Computed values

Q: What does r²SCAN on r²SCAN+rVV10 geometries give for a free-standing (1̄11) slab of monoclinic (P21/c) HfO₂ with 6 cation layers (unpassivated, 44 Å² cell containing 2 Dy_Hf and 1 oxygen vacancy, dopants in the first cation layer at the surface) (remark: not checked against measurements)?
A: The solution energy (taking up bixbyite Dy2O3 and giving off monoclinic HfO2) is -0.369 eV per Dy and the change in vacuum-level offset upon doping (face nearer the dopants minus far face) is -1.09 eV.